HSE06 on r2SCAN geometries gives an In atom (bonded to 5 O; 3.01 Å from the defect) at interstitial H (charge +1; as a hydroxyl; nearest metals Zn at 2.5 Å, In at 2.6 Å, In at 2.6 Å, In at 3.0 Å and Zn at 3.2 Å) in non-crystalline In-Zn oxide of metal composition In:Zn = 5:1 (remark: such values missed their lab check, which had only other elements; a learned potential made the glass) a ¹¹⁵In NMR quadrupolar coupling parameter C_Q of -84 MHz. HSE06 on r2SCAN geometries predicts that an In atom (neighbours O at 2.16, 2.19, 2.19 and 2.20 Å; H at 1.82 Å; nearest metal Ga at 3.37 Å; 1.82 Å from the defect) at interstitial H (charge -1; as H on metal; nearest metals In at 1.8 Å, Zn at 2.2 Å, In at 2.8 Å, In at 3.2 Å and In at 3.2 Å) in a-InGaZnO (In:Ga:Zn = 10:1:1) (remark: such values missed their lab check, which had only other elements; a learned potential made the glass; usually not the lowest form at this charge; includes a lasting rearrangement of the glass; the sign means little, as η is near 1) has a ¹¹⁵In NMR quadrupolar coupling parameter C_Q of -278 MHz and an electric-field-gradient (EFG) asymmetry η of 0.90. r2SCAN predicts that an In atom (bonded to 7 O; 3.96 Å from the defect) at interstitial H (charge +1; as a hydroxyl; nearest metals In at 2.3 Å, In at 2.5 Å, In at 2.6 Å, Zn at 2.7 Å and In at 2.8 Å) in a-InGaZnO (In:Ga:Zn = 3:2:1) (remark: such values missed their lab check, which had only other elements; a learned potential made the glass) has a ¹¹⁵In NMR quadrupolar coupling parameter C_Q of 160 MHz and an electric-field-gradient (EFG) asymmetry η of 0.13. r2SCAN gives an In atom (with a share of the trapped electrons; neighbours O at 2.17, 2.23, 2.31 and 2.34 Å; nearest metal Ga at 2.76 Å; 1.94 Å from the defect) at an O vacancy holding one H (charge -1; as H on metal; the missing O was bonded to 1 In and 2 Ga; nearest metals Ga at 1.7 Å, Ga at 1.9 Å, In at 1.9 Å, In at 3.2 Å and In at 3.3 Å) in non-crystalline In-Ga oxide of metal composition In:Ga = 2:1 (remark: such values missed their lab check, which had only other elements; a learned potential made the glass; it may ionize in a larger cell; metals trap two of the electrons, and in HSE06 such forms are almost never as stable as charge +1; the sign means little, as η is near 1) a ¹¹⁵In NMR quadrupolar coupling parameter C_Q of -216 MHz and an electric-field-gradient (EFG) asymmetry η of 0.97. r2SCAN with semicore states gives an In atom (bonded to 5 O at 2.07 to 2.31 Å) in non-crystalline In-Zn oxide of metal composition In:Zn = 1:2 (melt-quench model no. 6, without defects) (remark: such values missed their lab check, which had only other elements; a learned potential made the glass; the sign means little, as η is near 1) a ¹¹⁵In NMR quadrupolar coupling parameter C_Q of 219 MHz. r2SCAN predicts that an In atom (bonded to 4 O and 1 H; to 5 O without the defect; 1.91 Å from the defect) at interstitial H (charge -1; as H on metal; nearest metals In at 1.8 Å, In at 1.9 Å, In at 3.0 Å, In at 3.4 Å and Zn at 3.7 Å) in amorphous In-Zn oxide (In:Zn = 2:1) (remark: such values missed their lab check, which had only other elements; a learned potential made the glass; usually not the lowest form at this charge; includes a lasting rearrangement of the glass) has a ¹¹⁵In NMR quadrupolar coupling parameter C_Q of 99 MHz and an electric-field-gradient (EFG) asymmetry η of 0.72. LAK on r2SCAN geometries predicts that an In atom (neighbours O at 2.08, 2.11, 2.27, 2.28, 2.28 and 2.39 Å; nearest metal Zn at 3.12 Å; 3.11 Å from the defect) at interstitial H (charge +1; as a hydroxyl; nearest metals Zn at 2.5 Å, In at 2.6 Å, In at 2.6 Å, In at 2.7 Å and In at 3.1 Å) in non-crystalline In-Zn oxide of metal composition In:Zn = 1:1 (remark: such values missed their lab check, which had only other elements; a learned potential made the glass; includes a lasting rearrangement of the glass; the sign means little, as η is near 1) has a ¹¹⁵In NMR quadrupolar coupling parameter C_Q of -296 MHz and an electric-field-gradient (EFG) asymmetry η of 0.96. HSE06 on r2SCAN geometries predicts that an In atom (bonded to 6 O; 2.42 Å from the defect) at interstitial H (charge +1; as a hydroxyl; nearest metals In at 2.4 Å, In at 2.6 Å, Ga at 2.8 Å, In at 2.8 Å and In at 3.0 Å) in non-crystalline In-Ga oxide of metal composition In:Ga = 3:1 (remark: such values missed their lab check, which had only other elements; a learned potential made the glass; includes a lasting rearrangement of the glass) has a ¹¹⁵In NMR quadrupolar coupling parameter C_Q of -175 MHz. HSE06 on r2SCAN geometries predicts that an In atom (bonded to 6 O; 3.51 Å from the defect) at an O vacancy with one H 3.4 Å away (charge -1; as H on metal; the missing O was bonded to 2 Ga and 2 Zn; the metals nearest to the vacant site are Zn at 1.3 Å, Zn at 1.6 Å, Ga at 2.3 Å, In at 2.8 Å and Ga at 3.2 Å) in amorphous InGaZnO4 quenched at 3 K/ps (remark: such values missed their lab check, which had only other elements; a learned potential made the glass; it may ionize in a larger cell; metals trap two of the electrons, and in HSE06 such forms are almost never as stable as charge +1) has a ¹¹⁵In NMR quadrupolar coupling parameter C_Q of -240 MHz. r2SCAN gives an In atom (bonded to 5 O; 3.96 Å from the defect) at interstitial H (charge -1; as H on metal; nearest metals In at 1.8 Å, In at 1.9 Å, Zn at 2.7 Å, Zn at 3.4 Å and In at 3.4 Å) in a-InGaZnO (In:Ga:Zn = 5:1:3) (remark: such values missed their lab check, which had only other elements; a learned potential made the glass; usually not the lowest form at this charge; includes a lasting rearrangement of the glass) a ¹¹⁵In NMR quadrupolar coupling parameter C_Q of 291 MHz and an electric-field-gradient (EFG) asymmetry η of 0.49. r2SCAN predicts that an In atom (bonded to 5 O; 3.92 Å from the defect) at an O vacancy (charge 0; the missing O was bonded to 1 In and 2 Ga; nearest metals Ga at 1.1 Å, Ga at 1.7 Å, In at 2.6 Å, In at 3.0 Å and Zn at 3.3 Å) in a-InGaZnO (In:Ga:Zn = 2:1:1) (remark: such values missed their lab check, which had only other elements; a learned potential made the glass) has a ¹¹⁵In NMR quadrupolar coupling parameter C_Q of -77 MHz and an electric-field-gradient (EFG) asymmetry η of 0.62. r2SCAN with semicore states gives an In atom (bonded to 5 O at 2.08 to 2.28 Å) in amorphous In-Ga-Zn oxide (In:Ga:Zn = 3:1:1) (defect-free, quenched sample 8) (remark: such values missed their lab check, which had only other elements; a learned potential made the glass) a ¹¹⁵In NMR quadrupolar coupling parameter C_Q of 222 MHz. LAK on r2SCAN geometries gives an In atom (bonded to 5 O at 2.06 to 2.19 Å) in a-InGaZnO (In:Ga:Zn = 5:1:6) (melt-quench model no. 5, without defects) (remark: such values missed their lab check, which had only other elements; a learned potential made the glass) a ¹¹⁵In NMR quadrupolar coupling parameter C_Q of 281 MHz. HSE06 on r2SCAN geometries gives an In atom (bonded to 5 O; 3.39 Å from the defect) at interstitial H (charge +1; as a hydroxyl; nearest metals Ga at 2.4 Å, Ga at 2.5 Å, In at 2.7 Å, Ga at 2.9 Å and Ga at 3.0 Å) in a-InGaZnO (In:Ga:Zn = 2:3:1) (remark: such values missed their lab check, which had only other elements; a learned potential made the glass) a ¹¹⁵In NMR quadrupolar coupling parameter C_Q of -53 MHz. LAK on r2SCAN geometries gives an In atom (bonded to 5 O at 2.06 to 2.33 Å) in non-crystalline In-Ga oxide of metal composition In:Ga = 1:5 (melt-quench model no. 7, without defects) (remark: such values missed their lab check, which had only other elements; a learned potential made the glass) a ¹¹⁵In NMR quadrupolar coupling parameter C_Q of 195 MHz. HSE06 on r2SCAN geometries gives an In atom (neighbours O at 2.05, 2.06, 2.19 and 2.48 Å; H at 1.82 Å; nearest metal In at 3.14 Å; 1.82 Å from the defect) at an O vacancy holding two H (charge +2; as one H on metal and a hydroxyl; the missing O was bonded to 4 In; nearest metals In at 2.0 Å, In at 2.3 Å, In at 2.4 Å, In at 2.9 Å and In at 4.0 Å) in amorphous In2O3 (remark: such values missed their lab check, which had only other elements; a learned potential made the glass) a ¹¹⁵In NMR quadrupolar coupling parameter C_Q of -299 MHz and an electric-field-gradient (EFG) asymmetry η of 0.47.